First-principles data

Crystal & Symmetry & measured & Functional & Remark & Formation energy [eV per atom] \\
\hline
AsGeNa & R3m & - & SevenNet-l3i5+D3(BJ) (machine-learned potential) & - & -0.28 \\
FeMnMo2 & F-43m & - & DFT (r2SCAN) & - & 0.21 \\
Cd2InPN4 & Pmn21 & - & DFT (PBEsol) & - & -0.15 \\
AgCa2 & I4/mcm & - & DFT (r2SCAN) & - & -0.22 \\
O6SbScSr2 & I4/m & - & DFT (LDA) & doubtful: it includes the strain energy of another functional's geometry & -3.08 \\
Cu3GeMg3 & R-3m & - & DFT (PBEsol) & - & 0.01 \\
CaScTaAu2 & I-4m2 & - & hybrid DFT (HSE06) & - & -0.12 \\
AlGeY & P-62m & - & hybrid DFT (HSE06) & doubtful: it includes the strain energy of another functional's geometry & -0.65 \\
Al2AsInSb2 & P3m1 & - & DFT (LDA) & - & -0.15 \\
GeTi2 & I4/mmm & - & r²SCAN+SOC & - & -0.64 \\
Cd2PSb3Si2 & C2 & - & r²SCAN+SOC & - & -0.04 \\
Br3INV & P-1 & - & DFT (LDA) & - & -0.78 \\
AsTi6 & P-31m & - & DFT (r2SCAN) & - & -0.13 \\
AlAsGa3Sb3 & Cm & - & hybrid DFT (HSE06) & - & -0.30 \\
thallium metaniobate & R3m & - & DFT (r2SCAN) & - & -2.26 \\
Al2As3Ga2P & Pmm2 & - & DFT (r2SCAN) & - & -0.56 \\
Cd5S2Se2Te & R3m & - & DFT (r2SCAN) & - & -0.62 \\
CoSn2 & I4/mcm & - & SevenNet-0 (machine-learned potential) & - & -0.10 \\
calcium selenate & I-4 & CaSeO4 (phase not stated): formation enthalpy -265.25 kcal/mol, or -1.9171 eV/atom (298 K) & MACE-MPA-0 (machine-learned potential) & doubtful: it relaxed to a cell whose proportions differ from the given one's by over 8% & -1.69 \\
Ga4HfPt2Zr & Amm2 & - & DFT (PBEsol) & - & -0.79 \\
CNb2P2 & C2/m & - & rVV10 & - & -0.45 \\
ordered TaSi0.75Ge0.25 & C2/m & - & DFT (LDA) & doubtful: it includes the strain energy of another functional's geometry & -0.26 \\
AgGaO8Se2 & C2/m & - & DFT (r2SCAN) & - & -0.90 \\
HgZn3S2Se2 & Cmm2 & - & r²SCAN-L & - & -0.67 \\